First-principles data

crystal & space group & case & functional & remark & result \\
\hline
SrPd$_2$ZnGa & I$\bar{4}$m2, No. 119 & neutral zinc vacancy ($\mathrm{V_{Zn}}$), simulation box of 25 atoms & HSE06 & - & electronic DOS in a window of about ±0.4 eV centered on the Fermi energy 0.365 states/eV per atom \\
MgLa2FeO6 & R-3 & - & r2SCAN & - & electronic DOS in a window of about ±0.4 eV centered on the Fermi energy 0.231 states/eV per atom; DOS spin polarization near E$_F$ 93.86 %; largest on-site spin moment 3.377 μ_B \\
YNb2Pd9 & P4/mmm & - & r2SCAN & - & electronic DOS in a window of about ±0.4 eV centered on the Fermi energy 0.881 states/eV per atom \\
L12 NbCo3 & Pm-3m & - & LDA & - & electronic DOS in a window of about ±0.4 eV centered on the Fermi energy 1.132 states/eV per atom \\
LaCoIrGe$_2$ & I$\bar{4}$m2, No. 119 & neutral cobalt-on-germanium antisite ($\mathrm{Co_{Ge}}$), simulation box of 25 atoms & N12 & - & electronic DOS in a window of about ±0.4 eV centered on the Fermi energy 0.743 states/eV per atom; DOS spin polarization near E$_F$ -8.42 %; net spin magnetization integrated over the cell 0.908 μ_B; largest on-site spin moment 0.838 μ_B \\
Ti$_2$CuAl & Pmmm, No. 47 & - & AM05 & - & electronic DOS in a window of about ±0.4 eV centered on the Fermi energy 0.926 states/eV per atom \\
MgCoNi$_2$N & P4/mmm, No. 123 & - & PBEsol & - & electronic DOS in a window of about ±0.4 eV centered on the Fermi energy 0.679 states/eV per atom; DOS spin polarization near E$_F$ -16.78 %; G$_{Hill}$ 88.14 GPa; Young's modulus (Voigt–Reuss–Hill average) 229.7 GPa; elastic modulus C$_{11}$ 332.2 GPa; elastic modulus C$_{12}$ 118.1 GPa \\
palladium diselenide & Pa$\bar{3}$, No. 205 & lutetium-for-palladium substitution ($\mathrm{Lu_{Pd}}$), 1 out of 8 & LDA & - & electronic DOS in a window of about ±0.4 eV centered on the Fermi energy 0.572 states/eV per atom \\
Co4SnSb12 & Im-3 & neutral Co vacancy, 34-atom cell & optB86b-vdW & - & electronic DOS in a window of about ±0.4 eV centered on the Fermi energy 0.425 states/eV per atom \\
Au$_7$Ag$_2$In$_2$ & C2/m, No. 12 & - & PBEsol & - & electronic DOS in a window of about ±0.4 eV centered on the Fermi energy 0.301 states/eV per atom \\
IrCo$_3$Ag$_3$Cu & P$\bar{4}$m2, No. 115 & rhodium-for-iridium substitution ($\mathrm{Rh_{Ir}}$), 1 out of 4 & PBEsol & - & electronic DOS in a window of about ±0.4 eV centered on the Fermi energy 1.052 states/eV per atom; DOS spin polarization near E$_F$ -63.52 %; net spin magnetization integrated over the cell 24.01 μ_B; largest on-site spin moment 1.819 μ_B \\
A15 tungsten & - & copper on a lattice site ($\mathrm{Cu_{W}}$) (12-fold site), 1 out of 32 & HSE06 & - & electronic DOS in a window of about ±0.4 eV centered on the Fermi energy 0.329 states/eV per atom \\
Mg$_6$ZnAl & P3m1, No. 156 & neutral magnesium-on-zinc antisite ($\mathrm{Mg_{Zn}}$), simulation box of 72 atoms & optB88-vdW & - & electronic DOS in a window of about ±0.4 eV centered on the Fermi energy 0.403 states/eV per atom \\
niobium diselenide & P6$_3$/mmc, No. 194 & - & HSE12s & doubtful: the cell's symmetry or starting geometry may have kept it from a lower structure & electronic DOS in a window of about ±0.4 eV centered on the Fermi energy 0.542 states/eV per atom \\
YNbN$_2$ & P6$_3$/mmc, No. 194 & - & optB88-vdW & - & electronic DOS in a window of about ±0.4 eV centered on the Fermi energy 0.029 states/eV per atom \\
Nb$_3$B$_4$ & C2/m, No. 12 & zirconium-for-niobium substitution ($\mathrm{Zr_{Nb}}$) (7-fold site), 1 out of 15 & HSE06 & - & electronic DOS in a window of about ±0.4 eV centered on the Fermi energy 0.238 states/eV per atom \\
SrMg$_4$AgZn$_2$ & R$\bar{3}$m, No. 166 & gold-for-silver substitution ($\mathrm{Au_{Ag}}$), 1 out of 4 & r²SCAN+D3(BJ)-ATM & - & electronic DOS in a window of about ±0.4 eV centered on the Fermi energy 0.388 states/eV per atom \\
Y8BTe4S3 & R-3m & C substituting for S, 1 in 6 & r²SCAN+SOC & - & electronic DOS in a window of about ±0.4 eV centered on the Fermi energy 0.321 states/eV per atom \\
TaMoRu3Pt3 & P-6m2 & - & HSE06 & - & electronic DOS in a window of about ±0.4 eV centered on the Fermi energy 0.462 states/eV per atom \\
GdCd$_2$ & P6/mmm, No. 191 & lutetium-for-gadolinium substitution ($\mathrm{Lu_{Gd}}$), Lu doping level: 16.7% & PBEsol & - & electronic DOS in a window of about ±0.4 eV centered on the Fermi energy 1.192 states/eV per atom; DOS spin polarization near E$_F$ -39.19 %; net spin magnetization integrated over the cell 37.06 μ_B; largest on-site spin moment 7.217 μ_B \\
SrAu$_2$Ga$_2$ & Cmme, No. 67 & aluminum-for-gallium substitution ($\mathrm{Al_{Ga}}$) (5-fold site), 1 out of 12 & LDA & - & electronic DOS in a window of about ±0.4 eV centered on the Fermi energy 0.422 states/eV per atom \\
V$_2$Ru & P$\bar{3}$m1, No. 164 & neutral vanadium vacancy ($\mathrm{Vac_{V}}$) (next to 8 V), simulation box of 36 atoms & PBEsol & doubtful: the average over energy may be far from the value at the Fermi level itself, and can even change the other way & electronic DOS in a window of about ±0.4 eV centered on the Fermi energy 0.789 states/eV per atom \\
Fe4CoPt3 & C2/m & Pd substituting for Pt (next to 4 Co and 8 Fe), 1 in 12 & PBEsol & - & electronic DOS in a window of about ±0.4 eV centered on the Fermi energy 0.936 states/eV per atom; DOS spin polarization near E$_F$ -33.05 %; net spin magnetization integrated over the cell 54.5 μ_B; largest on-site spin moment 2.812 μ_B \\
MoCu$_3$RuNi$_3$ & Pmm2, No. 25 & - & PBEsol & - & electronic DOS in a window of about ±0.4 eV centered on the Fermi energy 1.144 states/eV per atom; G$_{Hill}$ 69.42 GPa; Young's modulus (Voigt–Reuss–Hill average) 188.7 GPa; highest Gamma-point phonon wavenumber of the calculated cell 300.4 1/cm; energy of mixing ΔE$_{mix}$ (reference states: MoRu$_4$Ni$_3$ and MoCu$_4$Ni$_3$, both in space group Pmm2) 74.15 meV atom⁻¹; ν$_{VRH}$ 0.359 \\
Fe$_{14}$AlSi & P4/mmm, No. 123 & - & BEEF-vdW & - & electronic DOS in a window of about ±0.4 eV centered on the Fermi energy 0.848 states/eV per atom; DOS spin polarization near E$_F$ -23.29 %; largest on-site spin moment 2.486 μ_B \\
HfFePtAl & F$\bar{4}$3m, No. 216 & neutral hafnium vacancy ($\mathrm{V_{Hf}}$), simulation box of 32 atoms & HSE12s & - & electronic DOS in a window of about ±0.4 eV centered on the Fermi energy 0.268 states/eV per atom; DOS spin polarization near E$_F$ 37.62 %; net spin magnetization integrated over the cell 20.56 μ_B; largest on-site spin moment 2.883 μ_B \\
HoMn2Si2 & I4/mmm & - & HSE12 & - & electronic DOS in a window of about ±0.4 eV centered on the Fermi energy 0.223 states/eV per atom; DOS spin polarization near E$_F$ -25.84 %; largest on-site spin moment 4.038 μ_B \\
ScTeS & Cmcm, No. 63 & neutral oxygen at an interstitial site ($\mathrm{O_{i}}$), simulation box of 36 atoms & HSE06 & - & electronic DOS in a window of about ±0.4 eV centered on the Fermi energy 0.116 states/eV per atom \\
Pt$_5$Cu$_4$ & P1, No. 1 & neutral platinum vacancy ($\mathrm{V_{Pt}}$) (site 2 of 5), simulation box of 36 atoms & HSE06 & - & electronic DOS in a window of about ±0.4 eV centered on the Fermi energy 0.511 states/eV per atom \\
Rh3Ni & I4/mmm & - & PBEsol & - & electronic DOS in a window of about ±0.4 eV centered on the Fermi energy 1.515 states/eV per atom; largest on-site spin moment 0.000 μ_B \\
Sc$_4$CuAuAg$_6$ & I4mm, No. 107 & - & HSE06 & - & electronic DOS in a window of about ±0.4 eV centered on the Fermi energy 0.290 states/eV per atom \\
Ca2GaBi4 & I4/mmm & - & HSE06 & doubtful & electronic DOS in a window of about ±0.4 eV centered on the Fermi energy 0.363 states/eV per atom \\